Computed values

r²SCAN0 run on Rh3LiNa2O6(010) [No. 12], 9.4 Å thin film finished: calculated bandgap energy = 2.24 eV
r²SCAN+SOC run on Mo5Nb, film, in (100) orientation,, approximately 8 Å thick, {111} in cubic notation finished: calculated bandgap energy = 0.00 eV